crystal	space group	case	functional	remark	result
Co1 Ni4 Si10	Immm	Cu_Ni (site 1 of 2), with 25% copper	PBE+rVV10L	-	density of states within about 0.4 eV of the Fermi level 0.288 states/eV per atom
Pd2Ni2AuIn5	Pm	-	LAK	-	density of states within about 0.4 eV of the Fermi level 0.422 states/eV per atom
NaLiBaCa5N2	Amm2	-	PBE+D3(BJ)	-	density of states within about 0.4 eV of the Fermi level 0.602 states/eV per atom
Ag1 Al2 Pd1	Fm3̄m	neutral Va_Al, cell size N_atoms = 32	r2SCAN	-	density of states within about 0.4 eV of the Fermi level 0.235 states/eV per atom
KIn4	I4/mmm	-	r2SCAN	-	density of states within about 0.4 eV of the Fermi level 0.323 states/eV per atom
C1 Ge3 Si4	P4̄3m	-	PBE	-	density of states within about 0.4 eV of the Fermi level 0.096 states/eV per atom; shear modulus (Hill average) 64.79 GPa; Young's modulus (Hill average) 157.3 GPa; energy of mixing from SiGe and SiC in the F-43m structure 268.6 meV/atom; Poisson's ratio (Hill average) 0.214; Vickers hardness (empirical estimate) 9.784 GPa
TaSiC2	P63mc	V substituting for Ta, 1 in 8	PBEsol	-	density of states within about 0.4 eV of the Fermi level 0.361 states/eV per atom
L12 Pd3Pt	Pm-3m	-	PBE	doubtful	density of states within about 0.4 eV of the Fermi level 1.562 states/eV per atom
N1 Nb1 Ta1	P31m	neutral Va_N (site 1 of 2), cell size N_atoms = 27	PBE	-	density of states within about 0.4 eV of the Fermi level 0.509 states/eV per atom
Ge2SbGaTe5	P3m1	In substituting for Ge (site 1 of 2), 12.5% In	LDA	-	density of states within about 0.4 eV of the Fermi level 0.311 states/eV per atom
ordered W₀.₅Mo₀.₅N	P6₃/mmc	Cl_N, 1-in-16 replacement	r2SCAN	-	density of states within about 0.4 eV of the Fermi level 0.440 states/eV per atom
Nb1 S1 Se1	P3̄m1	Fe_Nb, 1-in-8 replacement	LDA	doubtful	density of states within about 0.4 eV of the Fermi level 0.491 states/eV per atom
ordered Hf₀.₅Ti₀.₅N	P4/mmm	P_N (next to 2 Hf and 4 Ti), with 25% phosphorus	AM05	-	density of states within about 0.4 eV of the Fermi level 0.481 states/eV per atom
Al5 Co2	P6₃/mmc	Si_Al (next to 10 Al and 3 Co), 1-in-20 replacement	PBEsol	doubtful: the average over energy may be far from the value at the Fermi level itself, and can even change the other way	density of states within about 0.4 eV of the Fermi level 0.285 states/eV per atom
Cu3Au-type Ag₃In	-	neutral Va_In, cell size N_atoms = 32	LDA	doubtful: the k-mesh, or the interpolation on it, may be too coarse	density of states within about 0.4 eV of the Fermi level 0.282 states/eV per atom
α-Sn	Fd-3m	neutral Sn vacancy, 32-atom cell	r2SCAN	-	density of states within about 0.4 eV of the Fermi level 0.298 states/eV per atom
HfTaSe4	P-3m1	-	LDA	-	density of states within about 0.4 eV of the Fermi level 0.363 states/eV per atom
C1 N1 Zr2	P4/nmm	neutral Va_N, cell size N_atoms = 32	PBEsol	-	density of states within about 0.4 eV of the Fermi level 0.234 states/eV per atom
C1 Ge1 Si2 Sn1	Cm	-	MS2	-	density of states within about 0.4 eV of the Fermi level 0.237 states/eV per atom
NiAs-type NiBi	P63/mmc	neutral H interstitial, 32-atom cell	LDA	-	density of states within about 0.4 eV of the Fermi level 0.629 states/eV per atom
TiNbAlC	P-3m1	neutral Nb-on-Ti antisite, 32-atom cell	PBEsol	-	density of states within about 0.4 eV of the Fermi level 0.340 states/eV per atom
Hf1 Nb1 O4	P4̄m2	-	PBE	doubtful	density of states within about 0.4 eV of the Fermi level 0.519 states/eV per atom
Nb1 Se4 W1	P6̄m2	Ga_W, 1-in-4 replacement	PBE+D3(BJ)	-	density of states within about 0.4 eV of the Fermi level 0.638 states/eV per atom
C3 Hf2 N3 Ti4	P1	neutral Hᵢ, cell size N_atoms = 24	r2SCAN	-	density of states within about 0.4 eV of the Fermi level 0.296 states/eV per atom